Computed values

Calculations on atomic H coadsorbed with 7.1 preadsorbed F atoms per nm² on Mo(110) (1.12 nm² surface supercell) with rev-vdW-DF2 yield a smallest bond length between H of the adsorbate and Mo of the surface of 1.84 Å.